DFT results

Ti3VC2P2 (P3m1), (11-20) surface, film thickness 7.8 Å by WC => theoretical band gap 0.00 eV